Within ωB97X-D3(BJ), gaseous [CuI]2 (name: copper monoiodide dimer) is found to have a Hirshfeld charge on each Cu atom of 0.25 e and a Hirshfeld charge on each I atom of -0.25 e.